Computed values

r2SCAN predicts that Mg$_3$Ga (Pm$\bar{3}$m, #221) has a wavelength (dip in reflectance) of 500 nm and a reflectance (dip in reflectance) of 77 %.
r2SCAN predicts that dimolybdenum nitride (R$\bar{3}$m, #166) has a wavelength (dip in reflectance) of 550 nm and a reflectance (dip in reflectance) of 48 %.
r2SCAN predicts that La$_2$Pt$_4$AuSi$_3$ (P$\bar{4}$m2, #115) has a wavelength (dip in reflectance) of 530 nm and a reflectance (dip in reflectance) of 43 %.
r2SCAN gives La$_2$Rh$_4$InGe$_3$ (P$\bar{4}$m2, #115) a wavelength (dip in reflectance) of 490 nm and a reflectance (dip in reflectance) of 44 %.
r2SCAN gives MgIrAs (Pnma, #62) a wavelength (dip in reflectance) of 570 nm and a reflectance (dip in reflectance) of 39 %.
r²SCAN+rVV10 gives ScIn$_2$Se$_4$ (R$\bar{3}$m, #166) a wavelength (dip in reflectance) of 600 nm and a reflectance (dip in reflectance) of 16 %.
r2SCAN predicts that Fe5Rh (Cmmm) has a wavelength (dip in reflectance) of 430 nm and a reflectance (dip in reflectance) of 51 %.
r2SCAN predicts that Ba$_2$Ag$_2$In (P4/mbm, #127) has a wavelength (dip in reflectance) of 400 nm and a reflectance (dip in reflectance) of 43 %.
r2SCAN predicts that MgMnAu$_2$ (P4/mmm, #123) has a wavelength (dip in reflectance) of 660 nm and a reflectance (dip in reflectance) of 60 %.
r2SCAN predicts that Pt5AlSn (P4/mmm) has a wavelength (dip in reflectance) of 540 nm and a reflectance (dip in reflectance) of 60 %.
r2SCAN gives Ca2Au3Ga (Pmm2) a wavelength (dip in reflectance) of 560 nm and a reflectance (dip in reflectance) of 47 %.
r2SCAN gives Sc$_2$PtGa$_3$ (Pmm2, #25) a wavelength (dip in reflectance) of 390 nm and a reflectance (dip in reflectance) of 44 %.
r2SCAN gives MgGa3Sn (Pmmn) a wavelength (dip in reflectance) of 710 nm and a reflectance (dip in reflectance) of 78 %.
r2SCAN predicts that Lu$_3$Ni$_6$Si$_2$ (Im$\bar{3}$m, #229) has a wavelength (dip in reflectance) of 400 nm and a reflectance (dip in reflectance) of 42 %.
r2SCAN predicts that ordered Fe$_3$Ga$_{0.5}$Al$_{0.5}$ (P4/mmm, #123) has a wavelength (dip in reflectance) of 460 nm and a reflectance (dip in reflectance) of 55 %.
r2SCAN gives Sr2MgPtO6 (Fm-3m) a wavelength (dip in reflectance) of 540 nm and a reflectance (dip in reflectance) of 4 %.
r2SCAN predicts that NaTa$_3$N$_5$ (Cmcm, #63) has a wavelength (dip in reflectance) of 600 nm and a reflectance (dip in reflectance) of 19 %.
r2SCAN predicts that ScHf$_2$ZrP$_4$ (P2/m, #10) has a wavelength (dip in reflectance) of 600 nm and a reflectance (dip in reflectance) of 34 %.
r2SCAN gives LaSi10 (P63/mmc) a wavelength (dip in reflectance) of 420 nm and a reflectance (dip in reflectance) of 64 %.
r2SCAN gives Sc$_4$SeS$_2$ (R$\bar{3}$m, #166) a wavelength (dip in reflectance) of 420 nm and a reflectance (dip in reflectance) of 24 %.
r2SCAN gives TiMoC$_2$ (R$\bar{3}$m, #166) a wavelength (dip in reflectance) of 530 nm and a reflectance (dip in reflectance) of 41 %.
r²SCAN+rVV10 gives LiRaPo$_2$ (P4/nmm, #129) a wavelength (dip in reflectance) of 570 nm and a reflectance (dip in reflectance) of 10 %.
r2SCAN predicts that LaPt$_3$Ge (I4mm, #107) has a wavelength (dip in reflectance) of 650 nm and a reflectance (dip in reflectance) of 48 %.
r2SCAN gives Y2Pd3Al5 (Ibam) a wavelength (dip in reflectance) of 460 nm and a reflectance (dip in reflectance) of 42 %.
r2SCAN predicts that Zr$_7$Te (Fm$\bar{3}$m, #225) has a wavelength (dip in reflectance) of 570 nm and a reflectance (dip in reflectance) of 53 %.
r2SCAN predicts that Sc3GaN (Pm-3m) has a wavelength (dip in reflectance) of 540 nm and a reflectance (dip in reflectance) of 45 %.
r2SCAN gives Ca$_2$ZnIn (Fm$\bar{3}$m, #225) a wavelength (dip in reflectance) of 560 nm and a reflectance (dip in reflectance) of 49 %.
r2SCAN gives CrPt$_6$Ga (P4/mmm, #123) a wavelength (dip in reflectance) of 500 nm and a reflectance (dip in reflectance) of 57 %.
r2SCAN gives Li$_4$AgGaAl$_2$ (P$\bar{4}$m2, #115) a wavelength (dip in reflectance) of 600 nm and a reflectance (dip in reflectance) of 34 %.
r2SCAN gives Fe$_3$AuAl$_4$ (P4/mmm, #123) a wavelength (dip in reflectance) of 400 nm and a reflectance (dip in reflectance) of 38 %.
r2SCAN predicts that Y$_3$MgPt$_{12}$ (P4/mmm, #123) has a wavelength (dip in reflectance) of 740 nm and a reflectance (dip in reflectance) of 47 %.
r2SCAN predicts that NdMgPt (P-62m) has a wavelength (dip in reflectance) of 400 nm and a reflectance (dip in reflectance) of 35 %.